First-principles data

PBEsol ΔSCF on r²SCAN+rVV10 geometries run on bare NiSi(010), in the setting Pnma, whose b is the shortest axis, Ni atom (bonded to 8 C) of intact adsorbed NiCp2, coverage 0.89 per nm² (remark: its lab check passed, but had no case like this; the thin slab distorts; the surface is metastable, as it has a lower form; partly dissociated, with a bond stretched by over 18%; a charge-transfer final state, so the main line may lie higher; less sure for a transition metal in a compound) finished: Ni 2p3/2 core-level shift with respect to the substrate line = -0.46 eV
r²SCAN ΔSCF on r²SCAN+rVV10 geometries run on bare Ni(111), surface Ni atom (bonded to 9 Ni; level with the surface's top heavy atom; one of 16 alike) (remark: about the mean of a spin-split line) finished: Ni 2p3/2 core-level shift with respect to the substrate line = -0.31 eV, initial-state contribution to the Ni 2p3/2 core-level shift relative to the substrate peak = -0.25 eV, Ni 2p3/2 XPS shift due to final-state effects, measured from the substrate's own peak = -0.06 eV